Computed values

alpha-cristobalite SiO$_2$ (101) surface carrying 4.9 × 10¹⁴ single silanols/cm², band of the symmetric Si-O stretch of O bonded to two Si (mixed with the motion of the slab's own bonds; one mode per cell) at the reacting site after the step O-H* + SiPh(OMe)3 → O-SiPh(OMe)2* + MeOH, cell covering 1.6 square nanometres
functional: DFT-PBEsol
remark: another conformer than in r2SCAN+rVV10; the product may have lower forms
average length of the bonds undergoing the stretching vibration: 1.622 angstrom